Computed values

## Cu<sub>3</sub>AsS<sub>4</sub> (Pmn2<sub>1</sub>, no. 31)
r2SCAN meta-GGA results
bulk modulus: 82 GPa

## HfRhZn (Pnma, no. 62)
r2SCAN+rVV10 results
shear modulus: 27 GPa
Young's modulus: 76 GPa

## brezinaite (Cr<sub>3</sub>S<sub>4</sub>)
r2SCAN meta-GGA results
largest atomic moment: 3.19 μB
magnetisation: 0.00 T
size of the spin polarisation at Fermi level: 0.00 %
lead of parallel spins over the best other order: -11 meV per magnetic atom
observed: ordered moment = 2.3 μB (monoclinic, for Cr, neutron diffraction)

## Co<sub>4</sub>Ga<sub>3</sub>Ge(211) surface (Im-3m, no. 229)
r2SCAN meta-GGA results
surface energy: 1.59 J/m²

## Ca3Sn (Pm-3m)
r2SCAN meta-GGA results
shear modulus: 31 GPa
Young's modulus: 70 GPa

## In<sub>3</sub>VO<sub>6</sub> (Ia-3, no. 206), temperature: 300
r2SCAN+U results
share of the heat-carrying phonons' scattering that is by four-phonon collisions at 300 K by the Boltzmann equation in r2SCAN+U: 2.0 %
free path beyond which half of the heat is carried at 300 K by the Boltzmann equation in r2SCAN+U: 6.2 nm

## AgIn<sub>2</sub>PSe<sub>2</sub> (I-4m2, no. 119)
G0W0 from r2SCAN (with r2SCAN's spin-orbit coupling added) results
calculated least direct gap by G0W0 with spin-orbit coupling: 0.77 eV
calculated excess of the least direct gap over the band gap by G0W0 with spin-orbit coupling: 0.00 eV

## LiPrSb (P4/nmm, no. 129)
Meep, on r2SCAN results
contrast of the mask's dense lines: 93.1 %
mask's difference in best focus between two pitches: 11.1 nm

## tetragonal CsN3 (I4/mcm)
a fit to the RPA's screening (on r2SCAN's bands) results
inverse range of the screening: 1.27 Å⁻¹

## Fe3Co3Ga2B (P-62m), double counting: fixed, bands: r2scan, kelvin: 600, wavelength: 5000
r2SCAN+DMFT at 600 K with a fixed double counting results
paramagnet's gap in DMFT's optics: 0.0 eV
reflectance at 5000 nm by DMFT: 83 %
absorption coefficient at 5000 nm by DMFT: 27.1 per μm
weight of the conductivity under 0.5 eV by DMFT, as a share of the bands': 79 %
solar absorptance of a flat surface by DMFT: 42.2 %
daylight transmittance of a metal's 10 nm film by DMFT: 28 %

## Sc2Ge3 (Immm)
r2SCAN meta-GGA results
bulk modulus: 88 GPa

## CaFe2O4-type SrY<sub>2</sub>O<sub>4</sub>, gap: HSE06, wavelength: 589, thickness: 500
r2SCAN with independent particles and HSE06's gap, at 589 nm results
refractive index at 589 nm, if that lies below the direct gap: 1.934
birefringence at 589 nm, if that lies below the direct gap: 0.037

## Ni<sub>3</sub>(AsO<sub>4</sub>)<sub>2</sub> (Cmce, no. 64)
r2SCAN+U results
lead of the lowest order, collinear or not, over parallel spins: 6 meV per magnetic atom

## Li<sub>2</sub>MgGeO<sub>4</sub> (Pmn2<sub>1</sub>, no. 31)
HSE06 hybrid DFT results
formation energy: -2.25 eV per atom

## Li<sub>6</sub>Au<sub>3</sub>In (P2<sub>1</sub>/m, no. 11)
r2SCAN meta-GGA results
net magnetic moment: 0.00 μB per atom

## ordered InSb<sub>0.5</sub>As<sub>0.5</sub> (P-4m2, no. 115), temperature: 300
HSE06 hybrid DFT results
remark: without scattering by electrons
lattice thermal conductivity in its best direction at 300 K by the Boltzmann equation in HSE06: 14.88 W/(m K)
mean lattice thermal conductivity with one isotope of each element at 300 K by the Boltzmann equation in HSE06: 14.44 W/(m K)
lattice thermal conductivity along a at 300 K by the Boltzmann equation in HSE06: 14.88 W/(m K)
lattice thermal conductivity along b at 300 K by the Boltzmann equation in HSE06: 14.88 W/(m K)
lattice thermal conductivity along c at 300 K by the Boltzmann equation in HSE06: 13.42 W/(m K)